[GGA-PBEsol] K2NaSc3Se6 in Cm (remark: doubtful): directional harmonic mean hole mass ⟨1/mh*⟩⁻¹ = 0.412 m_e
[r²SCAN] LiCuAl2S4 in I-4 (remark: without LO-TO splitting): highest phonon wavenumber at q = 0 (without LO–TO splitting) = 439 cm-1
[HSE06+D3] GaBNAs in P-6m2, -2% biaxial strain in the (0001) plane: calculated E_gap = 0.50 eV
[GGA-PBEsol] Ba2VO4 in I4/mmm, +1% biaxial strain in the (100) plane: density of states within about 0.2 eV of the Fermi energy = 0.397 states/eV per atom, spin polarization P close to the Fermi level = 83.11 %, largest local magnetic moment (spin contribution) = 0.619 Bohr magnetons, E(ε) − E(0) = 1.801 meV per atom, mean in-plane stress (negative in compression) = 1.938 GPa